Simulation summary

Crystal, Symmetry, Theory, ΔE_f [eV per atom]
Mg6YLa, P4/mmm, HSE06, -0.14